DFT results

MnFeB₂ in #109 | MACE-MPA-0 (machine-learned potential) | mixing enthalpy with respect to I41/amd MnB and I41/amd FeB 6.944 meV atom⁻¹